Formula  System  Functional  Remark  Result
otherwise H-covered Si(110)  reaction SiH3CH3(g) → SiH3* + CH3* (dissociative adsorption) at two bonded surface atoms (bare Si and bare Si), 1.25 nm² cell  transition-state theory on r2SCAN+rVV10  this method missed its lab check on barriers  log10 of the rate of crossing the barrier in s⁻¹ (from the gas at 1 Torr, per free site, 400 °C) -4.7; log10 of the rate of crossing the barrier in s⁻¹ (from the gas at 1 Torr, per free site, 600 °C) -3.2; log10 of the rate of crossing the barrier in s⁻¹ (from the gas at 1 Torr, per free site, 800 °C) -2.3; log10 of the rate of crossing the barrier in s⁻¹ (from the gas at 1 Torr, per free site, 1000 °C) -1.6; log10 of the rate constant of crossing the barrier in s⁻¹ (from the adsorbed state, 400 °C) 2.8; log10 of the rate constant of crossing the barrier in s⁻¹ (from the adsorbed state, 600 °C) 5.0
a-SiO2 with 4.1 F atoms/nm²  etch step (*O)SiF3 + CH3F(g) → *OCH3 + SiF4(g) (CH3F breaking the last Si-O back bond; once the site has reacted with 1 HF), Si site, reactant r(Si-F) = 1.56, 1.57, 1.57 Å and r(Si-O) = 1.61 Å, rupture of the 1.61 Å bond, A_cell = 1.45 nm²  transition-state theory on HSE06-D3(BJ)//r2SCAN+rVV10 with a ωB97M-V cluster correction  r2SCAN+rVV10 missed its lab check on barriers; one patch of a glass that a learned potential made; one site of one small amorphous model; the surface is metastable, as it has a lower form  log10 of the rate of crossing the barrier in s⁻¹ (from the gas at 1 Torr, per free site, 25 °C) -36.4; log10 of the rate of crossing the barrier in s⁻¹ (from the gas at 1 Torr, per free site, 250 °C) -20.2; log10 of the rate of crossing the barrier in s⁻¹ (from the gas at 1 Torr, per free site, 600 °C) -11.3; log10 of the rate constant of crossing the barrier in s⁻¹ (from the adsorbed state, 25 °C) -28.9; log10 of the rate constant of crossing the barrier in s⁻¹ (from the adsorbed state, 250 °C) -11.9